DFT results

When ZrICl in C2/m is calculated with r2SCAN meta-GGA, the mass density is 4.93 g/cm^3, the E_compound − E_competing phases is 23 meV atom⁻¹ and the cohesion energy is 4.23 eV atom⁻¹. When orthorhombic BiCsO2 in Pma2, no. 28 is calculated with r2SCAN+rVV10, the mass density is 6.26 g/cm^3, the E_compound − E_competing phases is 75 meV atom⁻¹ and the cohesion energy is 3.69 eV atom⁻¹. When α-stannous sulfide in Pnma, no. 62 is calculated with r2SCAN+rVV10, the mass density is 5.12 g/cm^3, the E_compound − E_competing phases is 11 meV atom⁻¹ and the cohesion energy is 3.78 eV atom⁻¹. Measurements on it find a density of 5.22 g/cm³ (herzenbergite) and a cohesive energy of 682 kJ/mol (heats of formation). We ran r2SCAN meta-GGA on tetragonal As4BCuSi2 in I-4, no. 82 and found that its mass density is 4.79 g/cm^3, its E_compound − E_competing phases is 82 meV atom⁻¹ and its cohesion energy is 3.90 eV atom⁻¹. When LiAu3Bi2 in R-3m is calculated with r2SCAN meta-GGA, the mass density is 13.34 g/cm^3, the E_compound − E_competing phases is 102 meV atom⁻¹, the cohesion energy is 2.88 eV atom⁻¹ and the N(E_F) is 0.27 per eV per atom. When ZrNb2O6F2 in Cm is calculated with r2SCAN+rVV10, the mass density is 4.82 g/cm^3, the E_compound − E_competing phases is 72 meV atom⁻¹ and the cohesion energy is 6.73 eV atom⁻¹. When monoclinic C7KN7Pt3 in C2, no. 5 is calculated with r2SCAN meta-GGA, the mass density is 3.98 g/cm^3, the E_compound − E_competing phases is 155 meV atom⁻¹ and the cohesion energy is 5.75 eV atom⁻¹. When tetragonal AlRe in P4/nmm, no. 129 is calculated with r2SCAN meta-GGA, the mass density is 12.58 g/cm^3, the E_compound − E_competing phases is -27 meV atom⁻¹, the cohesion energy is 5.86 eV atom⁻¹ and the N(E_F) is 0.15 per eV per atom. We ran r2SCAN meta-GGA on tetragonal InIrRuTi in P42/mmc, no. 131 and found that its mass density is 12.22 g/cm^3, its E_compound − E_competing phases is 10 meV atom⁻¹, its cohesion energy is 5.74 eV atom⁻¹ and its N(E_F) is 0.15 per eV per atom. When trigonal molybdic oxide in P31c, no. 159 is calculated with r2SCAN+rVV10, the mass density is 3.74 g/cm^3 and the cohesion energy is 5.69 eV atom⁻¹. When MoO3 (Pnma) is measured, the density is 4.7 g/cm³ (given as relative density). When MoO3 (rhombic, Pnma) is measured, the cohesive energy is 5.5367 eV per atom (0 K). We ran r2SCAN meta-GGA on monoclinic LiPS2 in Cc, no. 9 and found that its mass density is 2.21 g/cm^3 and its cohesion energy is 3.44 eV atom⁻¹. When elpasolite Br6Cs2NaY is calculated with r2SCAN+rVV10, the mass density is 4.04 g/cm^3, the E_compound − E_competing phases is -11 meV atom⁻¹ and the cohesion energy is 3.70 eV atom⁻¹. In experiments on Br6Cs2NaY (Fm-3m), the density is 3.9 g/cm³ (Ce-doped). When orthorhombic GaNi3Y3 in Cmcm, no. 63 is calculated with r2SCAN+rVV10, the mass density is 6.51 g/cm^3, the E_compound − E_competing phases is 11 meV atom⁻¹, the cohesion energy is 4.89 eV atom⁻¹ and the N(E_F) is 0.70 per eV per atom. When orthorhombic As7Cl2Ga9S2 in Cmc21, no. 36 is calculated with vdW-DF3-opt2, the mass density is 4.45 g/cm^3 and the E_compound − E_competing phases is 25 meV atom⁻¹. We ran GGA-PBEsol on orthorhombic BaGaNaNi in Cmcm, no. 63 and found that its mass density is 4.11 g/cm^3 and its N(E_F) is 0.68 per eV per atom. When monoclinic N7Nb5 in C2/m, no. 12 is calculated with r2SCAN meta-GGA, the mass density is 6.74 g/cm^3, the E_compound − E_competing phases is 55 meV atom⁻¹, the cohesion energy is 6.60 eV atom⁻¹ and the N(E_F) is 0.18 per eV per atom. We ran r2SCAN+D4 on cubic titanium disulphide and found that its mass density is 3.20 g/cm^3 and its E_compound − E_competing phases is 15 meV atom⁻¹. As measured, TiS2 (P-3m1) has a density of 3.22 g/cm³ (293 K). We ran rev-vdW-DF2 on monoclinic CdPS2Se in C2/m, no. 12 and found that its mass density is 4.06 g/cm^3. When rhombohedral Ca2ISiZn in R3m, no. 160 is calculated with r2SCAN+rVV10, the mass density is 3.89 g/cm^3, the cohesion energy is 3.40 eV atom⁻¹ and the N(E_F) is 0.274 per eV per atom. We ran r2SCAN+rVV10 on ThIr3B2 in P6/mmm and found that its mass density is 16.62 g/cm^3, its E_compound − E_competing phases is 4 meV atom⁻¹, its cohesion energy is 7.70 eV atom⁻¹ and its N(E_F) is 0.30 per eV per atom. We ran r2SCAN meta-GGA on trigonal As3GeK3Zn2 in P3m1, no. 156 and found that its mass density is 3.75 g/cm^3, its cohesion energy is 2.51 eV atom⁻¹ and its N(E_F) is 0.015 per eV per atom. When TaNS in Pmmn is calculated with r2SCAN+rVV10, the mass density is 7.26 g/cm^3 and the cohesion energy is 6.57 eV atom⁻¹. We ran r2SCAN+rVV10 on cubic tungstic oxide in Fd-3m, no. 227 and found that its mass density is 5.75 g/cm^3, its E_compound − E_competing phases is 71 meV atom⁻¹ and its cohesion energy is 6.50 eV atom⁻¹. When WO3 (P21/c) is measured, the density is 7.16 g/cm³ and the cohesive energy is 2439.8 kJ/mol (enthalpy of atomisation at 298.15 K). When scheelite-type calcium selenate is calculated with r2SCAN meta-GGA, the mass density is 4.09 g/cm^3, the E_compound − E_competing phases is -111 meV atom⁻¹ and the cohesion energy is 4.48 eV atom⁻¹. When it is measured, the density is 3.93 g/cm³ (tetragonal).